Computed values

With r²SCAN, we obtain for an In atom (bonded to 6 O; 3.95 Å from the defect) at interstitial H (charge +1; as a hydroxyl; nearest metals Zn at 2.4 Å, In at 2.5 Å, Zn at 2.7 Å, In at 2.8 Å and Ga at 2.8 Å) in In-Ga-Zn oxide (amorphous, 3:1:2 metal atomic ratio) (remark: such values missed their lab check, which had only other elements; a learned potential made the glass) a nuclear quadrupole interaction constant C_Q(¹¹⁵In) of -286 MHz and a η_Q of 0.40.

With TASK, we obtain for oxygen vacancy (V_O) close to the interface between amorphous ZrO2 and amorphous SiO2 (z = 0.6 Å into a-ZrO2 (z = 0 at interface 2), bonding neighbors: 1 Si, 2 Zr) (remark: one site in one model; one charge is only metastable; the defect moves or rebonds away from this site; a nearby site is lower; a lower state of another sort isn't counted; a lower structure may be missing; the same calculation in HSE06 missed its lab check) a Fermi level above the amorphous ZrO2 VBM at which charge states +2 and +1 have equal formation energy of 6.04 eV.

Calculations on a C atom (bonded to 2 H, N and C; C-N 1.46 Å, C-C 1.53 Å; one of 5 alike) of intact adsorbed Hf(NEt2)4 on Ru(0001)-(2×2) with 0.25 ML of O in hcp sites (0.57 nm⁻² coverage) with r²SCAN on r²SCAN+rVV10 geometries yield a ground-state q_Bader(C) of 0.40 e and a range of initial-state C 1s core-level shifts among like atoms (max − min) of 0.31 eV.

Calculations on 2H-stacked WSe2 (P63/mmc) in which bromine substitutes for 2.08% of the selenium atoms (impurity density 6.7×10²⁰ cm⁻³) (layered crystal in bulk form, neutral dopant superlattice, r2SCAN+rVV10 cell parameters of the undoped host, SOC excluded) with r²SCAN on r²SCAN+rVV10 geometries (remark: the same calculation in HSE06 missed its lab check) yield a theoretical ΔE_g on doping (host-like band edges) of -0.046 eV.